Computed values

Compound & Symmetry & System & Functional & Lowest optical-branch frequency at the BZ center (negative for an imaginary mode) [cm-1] \\
\hline
Li6NBr3 & #225 & external pressure of 16 GPa & PBEsol & -244.2 \\